formula  symmetry  system  theory  remark  result
MgCu2Zn4  R-3m  (0001) surface, 12.4 Å film  DFT-LDA  doubtful: it includes the strain energy of another functional's geometry  surface energy per unit area 1.33 J m⁻²
rhombohedral Hf6 Nb6 Si3 Sn1  R3̄, rhombohedral  -  GGA-PBEsol  -  near-Fermi-level density of states (DOS, window half-width ≈ 0.4 eV) 0.989 states/eV per atom; mixing enthalpy with respect to R3̄ Hf₃Nb₃Si₂ and R3̄ Hf₃Nb₃Sn₂ -0.205 meV per atom
Ge1 Pt1 Si2 Zr2  -  (100) slab, around 8 Å in thickness, indices relative to the ordered structure's axes, outermost Ge exchanged for Ti  r²SCAN  doubtful  work function 3.94 eV
rhombohedral Ca1 O3 Sn1  R3̄, rhombohedral  Co(Ca), 1 out of 8  r²SCAN  -  a-axis lattice constant 5.477 Å; cell parameter along the c axis 15.17 Å; doped-site bond distance d_avg, averaged over the 6 nearest neighbours 2.260 Å; volume change per atom -1.796 %
Fe2Co3Pd3  P3m1  -  r²SCAN  without LO-TO splitting  top zone-centre optical mode 298 cm-1
orthorhombic Rh7 Si1  Pmm2, orthorhombic  -  r²SCAN+rVV10  -  near-Fermi-level density of states (DOS, window half-width ≈ 0.4 eV) 1.217 states/eV per atom
monoclinic Cd1 Li2 Se1 Si1 Te3  Cm, monoclinic  -  GGA-PBEsol  doubtful  mean high-frequency relative permittivity 7.216; mean long-wavelength refractive index 2.686
monoclinic Co4 Ge4 Zr3  C2/m, monoclinic  Zn(Co), 1 out of 12  r²SCAN  -  a-axis lattice constant 7.637 Å; length of lattice vector b 12.91 Å; cell parameter along the c axis 3.857 Å; doped-site bond distance d_avg, averaged over the 10 nearest neighbours 2.677 Å; volume change per atom 0.973 %
rhombohedral Ir1 K1 S2  R3̄m, rhombohedral  -  GGA-PBEsol  -  direction-averaged hole mass m_h (harmonic mean) 0.846 m_e; arithmetic mean of the Voigt and Reuss shear moduli 43.49 GPa; isotropic Young's modulus in the Voigt–Reuss–Hill (VRH) scheme 109.7 GPa; C11 187.9 GPa; C12 55.35 GPa
monoclinic Li5 Nb2 O8 Pb1  P2, monoclinic  closely spaced dopants  r²SCAN  doubtful: the moment doesn't fit the electron count, so bands are partly filled on this k-mesh  net magnetic moment of the simulation cell (spin only) 0.667 μB; highest spin magnetic moment among all atomic sites 0.078 μB
Ag2SiTe3  Cmc21  (010) surface, 7.6 Å film  HSE12s  -  EA 3.91 eV
orthorhombic In3 Pb1 Ru2  Fmmm, orthorhombic  -  PET-OMAD-S (machine-learned potential)  -  Debye temperature from elastic constants 274.0 K